Ti5Sb [C2/m, #12], (110) slab / r2SCAN meta-GGA / work function Φ 3.55 eV
Ag4SO4Te [P213, #198] / r2SCAN meta-GGA / V/N 16.7 Å3/atom
Pd5NaSi2 [Immm, #71] / r2SCAN meta-GGA / magnetic moment per atom 0.00 Bohr magnetons per atom
agmantinite (SnMnAg2S4) / r2SCAN meta-GGA / B_0 56 GPa
Sn6V6Y [P6/mmm, #191] / DFT (PBEsol) / rigidity modulus 90 GPa / modulus of elasticity 221 GPa
Cs2B12H12 (cesium closo-dodecaborate) [Fm-3, #202] / r2SCAN meta-GGA / formation energy from the elements -0.43 eV per atom
Ta3HfC2 [P-3m1, #164] / r2SCAN meta-GGA / V/N 14.4 Å3/atom
InNa3Cl6 [P-31c, #163] / r²SCAN+rVV10 / formation energy from the elements -1.88 eV per atom